gaseous GaH2(OH), name: dihydrido(hydroxo)gallium | binary-encounter-Bethe (BEB) theory on G0W0 levels//ωB97X-D3(BJ) (remark: not checked against measurements) | total electron-impact ionization cross section at 100 eV: 5.87 Å² | total electron-impact ionization cross section at 200 eV: 5.02 Å² | total electron-impact ionization cross section at 500 eV: 3.26 Å² | total electron-impact ionization cross section at 1000 eV: 2.10 Å²
gaseous Si(CF3)2, name: bis(trifluoromethyl)silicon | binary-encounter-Bethe (BEB) theory on G0W0 levels//ωB97X-D3(BJ) (remark: not checked against measurements) | total electron-impact ionization cross section at 100 eV: 12.8 Å² | total electron-impact ionization cross section at 200 eV: 11.5 Å² | total electron-impact ionization cross section at 500 eV: 7.55 Å² | total electron-impact ionization cross section at 1000 eV: 4.79 Å²
gaseous ZnCl(OMe), name: chloro(methoxo)zinc | binary-encounter-Bethe (BEB) theory on G0W0 levels//ωB97X-D3(BJ) (remark: not checked against measurements) | total electron-impact ionization cross section at 100 eV: 10.8 Å² | total electron-impact ionization cross section at 200 eV: 9.13 Å² | total electron-impact ionization cross section at 500 eV: 5.80 Å² | total electron-impact ionization cross section at 1000 eV: 3.67 Å²
gaseous GeClBr, name: bromochlorogermylene | binary-encounter-Bethe (BEB) theory on G0W0 levels//ωB97X-D3(BJ) (remark: not checked against measurements) | total electron-impact ionization cross section at 100 eV: 10.6 Å² | total electron-impact ionization cross section at 200 eV: 7.84 Å² | total electron-impact ionization cross section at 500 eV: 4.35 Å² | total electron-impact ionization cross section at 1000 eV: 2.57 Å²
gaseous WSCl4, name: tetrachlorosulfidotungsten | binary-encounter-Bethe (BEB) theory on G0W0 levels//ωB97X-D3(BJ) (remark: not checked against measurements) | total electron-impact ionization cross section at 100 eV: 21.0 Å² | total electron-impact ionization cross section at 200 eV: 16.2 Å² | total electron-impact ionization cross section at 500 eV: 9.23 Å² | total electron-impact ionization cross section at 1000 eV: 5.53 Å²